* InBrCl2 (P1): N12-SX calculated smallest direct gap 4.468 eV